Calculated properties

According to ωB97M-V//ωB97X-D3(BJ), dissociative electron ionisation of isolated Hf(SiH₃)₄ (products: Hf(SiH₃)₃, SiH₃⁺, 2 e⁻) (remark: not checked against measurements) has a thermochemical threshold energy at 0 K of 10.58 eV.
At the DD-PBE0 level, amorphous gallium zinc oxide (1:1 Ga:Zn) with one O replaced by F (for E_F at the conduction band minimum and ½F₂ and ½O₂ reservoirs, at the oxygen site formerly bound to gallium at 1.83 and 1.84 Å and zinc at 1.98 Å) (remark: a learned potential made the glass; not checked against measurements; one site in one model) shows a formation energy (charge +1) of 1.12 eV and a formation energy (charge -1) of 0.30 eV.
According to HISS, oxygen vacancy in 4:1:1 amorphous In-Ga-Zn oxide (In:Ga:Zn cation ratio) (model 1 (174 atoms/cell)) (remark: a learned potential made the glass; not checked against measurements; corrected for the glass's own relaxation) has a transition level below conduction band (+2/0, between each charge's most stable site) of -0.49 eV.
At the r2SCAN-D4//PBE0-D3(BJ) level, the gas-phase reaction Si(NCO)4 + H2O → Si(NCO)3(OH) + HNCO (remark: not checked against measurements; the barrier from the reactants' complex may be much higher) shows an activation enthalpy at 298 K (one step, from separated reactants) of 94.2 kJ/mol.